First-principles data

1. F at an interstitial site in a-InGaZnO₄, at a site where it rests at charge -1 as a fluoride ion, with F bonded to In at 2.10 Å, In at 2.23 Å, Fermi level at the conduction band minimum, against ½F2: DFT-r2SCAN (remark: a learned potential made the glass; not checked against measurements; one site in one model) charged-state formation energy (q = -1) -3.23 eV
2. clean TiN(100), reaction MoCl5 → MoCl4* + Cl* at a full inhibitor layer of HCOOH (bound by HCOOH → CHO2* + ½ H2; 5.6 per nm²), 1.78 nm² cell: rev-vdW-DF2//r2SCAN+rVV10 (remark: not checked against measurements; a product has no bond to the surface, and might desorb; its electronic state is in doubt) reaction energy from the separated reactants to the adsorbed products 0.68 eV
3. the Σ9 (111)/(-1-15)[1-10] asymmetric tilt grain boundary in CsCl-type RuAl: r2SCAN + Landauer transport (remark: this method missed its lab check on pure metals' clean boundaries; may not be converged) resistance-area product 1.39 fΩ m², electron reflection coefficient R (mean), (111) side incidence 66.3 %, electron reflection coefficient R (mean), (1̄1̄5) side incidence 63.9 %, Landauer conductance per unit area 0.4683 ×10¹⁵ S/m²
4. gas-phase dissociation ZnMe(NHtBu)⁺ → ZnMe⁺ + NHtBu: ωB97M-V//ωB97X-D3(BJ) (remark: not checked against measurements) ΔE_diss(0 K) 2.98 eV
5. dissociation of Ta(CH₃O)₃(NH₂)* into Ta(CH₃O)₃(NH)* and H* on N-terminated ε-TaN(101̄1): rev-vdW-DF2 (remark: this method puts whole depositions too far uphill) reaction energy with each species adsorbed separately -0.90 eV
6. zinc-blende AlAs [F-43m], interstitial Mo: DFT-HSE06 (remark: a lower state may be missing; this method missed its lab check on levels) PL band width W(300 K) for electron capture by the +1 state 0.25 eV
7. amorphous multicomponent oxide with In, Ga and Zn cations in a mole ratio of 1:1:2, O atom (bonded to 1 In and 3 Zn; 2.99 Å from the defect) at interstitial H (charge +1; as a hydroxyl; nearest metals Zn at 2.2 Å, Zn at 2.4 Å, Zn at 2.5 Å, Ga at 2.5 Å and In at 2.7 Å): DFT-r2SCAN (remark: such values missed their lab check; a learned potential made the glass; the sign means little, as η is near 1) oxygen-17 quadrupolar coupling C_Q -1.76 MHz, electric field gradient asymmetry parameter 0.93
8. NF3 adsorbed on Ru(0001), with a quarter layer of O in hcp hollows (2×2), coverage 0.99 per nm², intact: rev-vdW-DF2 (remark: not checked against measurements; at best metastable, as a reacted form is lower in r2SCAN+rVV10) adsorption energy E_ads (negative = exothermic) -0.52 eV
9. gas-phase reaction SiCl3(OiPr) → SiCl3 + OiPr: CCSD(T)//PBE0-D3(BJ) (remark: not checked against measurements) BDE_298 506.5 kJ mol⁻¹
10. monoclinic (P21/c) ZrO2 with V on 12.5% of the cation sites and compensating vacancies on 3.12% of the cation sites, stress-free, one quasi-random Zr27V4O64 cell: HSE06 on r2SCAN+rVV10 geometries (remark: not checked against measurements) offset of the highest occupied level from that of the polar Pca2_1 phase, aligned at the anions -0.05 eV, CBO with respect to the polar Pca21 phase, aligned at the anions 0.03 eV
11. Si(100)-(2×1):Cl with Cl–Si–Si–Cl dimers, S atom (bonded to 2 Si of the surface) of adsorbed atomic S, coverage 0.85 per nm²: PBEsol ΔSCF on r2SCAN+rVV10 geometries (remark: not checked against measurements; a bond of the surface opens) ΔE_B(S 2p3/2) relative to S bound to 2 H in H₂S(g) -2.77 eV
12. the aqueous cleavage of the Si-O bond of Si(OH)2-O in the ring Si(OH)2O(Si(OH)2O)3 (a cluster model of SiO2) by water (helped by H3PO4), 3 further explicit waters, etchant at 1 mol/L, associative path: ωB97M-V/C-PCM//B3LYP-D4 (remark: this method missed its lab check) G_rel of the reactant complex (RC) at 25 °C, with the infinitely separated reactants set to zero -17.3 kJ mol⁻¹, G_rel of the 1st TS (forming Si–O bond, 25 °C, zero at separated reactants) 61.4 kJ mol⁻¹, relative Gibbs energy of the intermediate adduct (25 °C, separated reactants taken as zero) 31.4 kJ mol⁻¹, ΔG(TS2, Si–O cleavage + 3 H transfers) vs. separated reactants at 25 °C 63.5 kJ mol⁻¹, G_rel of the product complex (25 °C, reference: infinitely separated reactants) 32.3 kJ mol⁻¹
13. HfZrO4 [Pc], Al on Zr's site next to a vacancy of O, an ordered alloy, in its lowest form at each charge: DFT-HSE06 (remark: not checked against measurements) change in defect formation energy at -1.5% volumetric strain under hydrostatic deformation, charge state +1, Fermi level at the VBM -19 meV, change in defect formation energy at +1.5% volumetric strain under hydrostatic deformation, charge state +1, Fermi level at the VBM -14 meV, formation energy at -2% (001) biaxial strain relative to the unstrained crystal, charge state +1, Fermi level at the valence band maximum -149 meV, formation energy at +2% (001) biaxial strain relative to the unstrained crystal, charge state +1, Fermi level at the valence band maximum -87 meV, formation energy change ΔE_form at the VBM for defect charge +1 (uniaxial stress ∥ [100], -1% strain) 11 meV, formation energy change ΔE_form at the VBM for defect charge +1 (uniaxial stress ∥ [100], +1% strain) -37 meV
14. ZrO₂ (Pca2₁) doped with Ce at 12.5% of the cation sublattice, stress-free, one quasi-random Zr28Ce4O64 cell: DFT-PBEsol one third of the trace of the static dielectric tensor at fixed strain 29.5, static dielectric tensor component ε_11 at fixed strain, with 1 along the long axis a 24.8, static dielectric constant along b at fixed strain 31.0, low-frequency dielectric constant along [001], the polar axis, at constant strain 32.7
15. CF₄ on an a-Al₂O₃ surface with an OH density of 7.2 nm⁻², coverage 0.90 per nm², intact: HSE06-D3//r2SCAN+rVV10 (remark: not checked against measurements; one small patch, and a learned potential made the glass; the surface is metastable, as it has a lower form; a bond of the surface opens) adsorption energy E_ads (negative = exothermic) -0.29 eV
16. V/N co-substituted polar orthorhombic Hf₀.₅Zr₀.₅O₂, V at 12.5% of the cation sublattice and N at 6.25% of the anion sublattice, stress-free, one quasi-random Hf14Zr14V4O60N4 cell: r2SCAN+rVV10 average Born effective charge of V 4.67 e, average Born effective charge of Hf 5.35 e, average Born effective charge of Zr 5.43 e, average Born effective charge of O -2.67 e, average Born effective charge of N -2.36 e
17. the reaction SiHN(C(CH3)(NCH(CH3)2))(CH(CH3)2)* → iPr-amd* + SiH* on Si-terminated CoSi2(111), iPr-amd: N,N'-diisopropylacetamidinate: harmonic transition-state theory on rev-vdW-DF2 (remark: this method missed its lab check on barriers) log10 of the forward rate coefficient in s⁻¹ at 200 °C 2.2, log10 of the forward rate coefficient in s⁻¹ at 300 °C 4.1, log10 of the forward rate coefficient in s⁻¹ at 400 °C 5.5, log10 of the reverse rate constant in s⁻¹ at 300 °C, per site at unit coverages 3.9
18. a-GaZnO (Ga:Zn = 1:2), O atom (bonded to 4 Zn; 2.81 Å from the defect) at interstitial H (charge +1; as a hydroxyl; nearest metals Zn at 2.5 Å, Zn at 2.5 Å, Zn at 2.5 Å, Zn at 2.9 Å and Ga at 2.9 Å): DFT-r2SCAN (remark: such values missed their lab check; a learned potential made the glass; the sign means little, as η is near 1) oxygen-17 quadrupolar coupling C_Q -2.17 MHz, electric field gradient asymmetry parameter 0.93
19. *CH₂OH → *CHOH + *H on theta-CuAl₂(001) (Al-terminated): harmonic transition-state theory on optB88-vdW//rev-vdW-DF2 (remark: the same calculation in rev-vdW-DF2 missed its lab check on barriers) log10 of the forward rate coefficient in s⁻¹ at 200 °C -2.1, log10 of the forward rate coefficient in s⁻¹ at 300 °C 0.5, log10 of the forward rate coefficient in s⁻¹ at 400 °C 2.3, log10 of the reverse rate constant in s⁻¹ at 300 °C, per site at unit coverages -0.5
20. one Mo atom on free-standing monolayer 1H-MoS2 with a vacancy of one Mo and all its six S neighbours, where it lands, in a periodic sheet of 74 atoms: HSE06+rVV10 on r2SCAN+rVV10 geometries energy of the highest occupied state referenced to the atom-side vacuum level -6.04 eV, LUMO level, with the atom-side vacuum level as zero -5.31 eV
21. gas-phase dissociative electron attachment e⁻ + GaH2(OSiMe3) → GaH2 + OSiMe3⁻: B2GP-PLYP-D3(BJ)//ωB97X-D3(BJ) (remark: not checked against measurements) reaction threshold energy from thermochemistry at 0 K 1.94 eV
22. amorphous multicomponent oxide with In, Ga and Zn cations in a mole ratio of 1:1:4, Zn atom (bonded to 4 O; 3.37 Å from the defect) at interstitial H (charge -1; as H on metal; nearest metals Zn at 1.6 Å, Zn at 2.0 Å, Zn at 2.5 Å, Zn at 2.7 Å and Zn at 3.1 Å): DFT-r2SCAN (remark: such values missed their lab check; a learned potential made the glass; usually not the lowest form at this charge) ⁶⁷Zn C_Q 12.4 MHz, electric field gradient asymmetry parameter 0.63
23. TiSi₂ (titanium disilicide) [Fddd], vacancy-mediated germanium diffusion, on Si's site, paired with a vacancy of Si, axes a < b < c: optB86b-vdW on r2SCAN geometries (remark: not checked against measurements) E_b(solute–vacancy), with E_b > 0 for attraction 0.14 eV
24. Cu₅Sn₂Te₇ [C2], r2SCAN structure, axes b < c < a: r2SCAN + SOC (remark: without dispersion, so weakly bound layers or chains may lie too far apart) resistivity × mean free path (constant MFP, based on direction-averaged conductivity) 50.0 ×10⁻¹⁶ Ω m²
25. wurtzite beryllium oxide, beryllium-site arsenic: DFT-r2SCAN Bader charge of the As atom in charge state -5 -2.15 e
26. bilayer of WSSe (Se-W-S from the bottom) on WSe2 in AbA AcA stacking, sites lettered from the bottom, anions in capitals, strained to a common lattice: r2SCAN+rVV10 (remark: not checked against measurements) relative stacking energy (AbA BaB set to zero) 70.14 meV per unit cell, interlayer spacing d (between the facing atomic planes) 3.852 angstrom, electrostatic potential offset between vacuum plateaus (top minus bottom) -700.7 mV
27. hydroxylated monoclinic HfO2(-111), with 2.3 terminal OH and 2.3 bridging OH per nm², O atom (in C9H21O3Ti; bonded to C and Ti, and to Hf of the surface; one of 2 alike) of the adsorbed product of the step O-H* + Ti(OiPr)4 → O-Ti(OiPr)3* + iPrOH, coverage 0.76 per nm²: PBEsol ΔSCF on r2SCAN+rVV10 geometries (remark: not checked against measurements; the product may have lower forms) core-level O 1s binding-energy shift (relative to O bonded to C and Ti in gaseous Ti(OiPr)4) -0.11 eV
28. Ru/Si-terminated CsCl-structured RuSi(110) with adsorbed cyclo[CH₂CH₂CH₂CH₂CH₂CH₂]: RPBE//rev-vdW-DF2 (remark: the same calculation in rev-vdW-DF2 missed its lab check) E_ads (negative if bound) 0.38 eV, energy of formation from CH₄(g) and H₂(g) 5.09 eV
29. Mg₃Au [P6₃/mmc], r2SCAN structure: PBEsol + Boltzmann transport with a constant mean free path (remark: the same calculation in r2SCAN missed its lab check) ordinary Hall coefficient for B ∥ a and ω_cτ ≪ 1 at 295 K (R_H < 0 for electrons) 2.91 ×10⁻¹⁰ m³/C, normal Hall coefficient at 295 K in a weak magnetic field parallel to c (negative for n-type conduction) 1.21 ×10⁻¹⁰ m³/C, ordinary Hall coefficient R_0 in the weak-field limit at 295 K, averaged over directions (negative for electron-like carriers) 2.34 ×10⁻¹⁰ m³/C
30. monoclinic ZrO2 [P21/c], Ca on Zr's site, net spin 0 μB at charge 0 and 1 μB at charge -1: DFT-HSE06 (remark: one charge is never the lowest (negative U); the carrier changes its orbital on the way; one vibration describes it poorly; the host also self-traps holes; such barriers missed their lab check, and real ones can be far lower) classical h⁺ capture barrier (CCD curve crossing, q_initial = -1) 0.77 eV
31. beryllium–rubidium neutral-atom pair in isolation, lowest electronic state found, spin-unrestricted: scalar-relativistic r2SCAN ⟨S^2⟩ at 0.35 Å separation 3.76, ⟨S^2⟩ at 0.4 Å separation 3.76, ⟨S^2⟩ at 0.45 Å separation 3.76, ⟨S^2⟩ at 0.5 Å separation 3.76, ⟨S^2⟩ at 0.6 Å separation 3.76, ⟨S^2⟩ at 0.7 Å separation 3.76
32. the aqueous equilibrium [Cu(H2O)6]²⁺ + C2H3N3 ⇌ [Cu(C2H3N3)(H2O)5]²⁺ + H2O, ligand, in any protonation state: 1,2,3-triazole: r2SCAN-D4/SMD//B3LYP-D4 with 12 explicit outer waters (remark: the same calculation in ωB97M-V/SMD missed its lab check; the method's mean absolute error on like measurements is 1.9 log units) log10 of the association constant at 25 °C 2.9